When a 180° ferroelectric domain wall lying in the (10-10) plane of wurtzite Al0.741Zn0.130Ti0.130N (zigzag inversion domain boundary (IDB*), single random configuration of 216 sites) is calculated with r2SCAN+rVV10 (remark: not checked against measurements), the DW energy is 200 mJ/m² and the mean areal energy barrier for flat-wall motion over one step is 387 mJ/m².